Calculated properties

α-cristobalite SiO2(101) with 4.9 single silanols per nm², P atom (in F4P; bonded to 4 F, and to O of the surface) of reacted PF5 (split into F4HOP (with OH from the slab, with no bond to the surface) and F (on Si)), coverage 0.61 per nm² by r²SCAN+rVV10 (remark: other products may be lower) → shortest P–F bond length 1.55 Å, distance from P to its farthest bonded F neighbor 1.61 Å, P–O bond length to the surface 1.57 Å, vertical distance above the highest heavy atom of the adsorbate-free surface 2.6 Å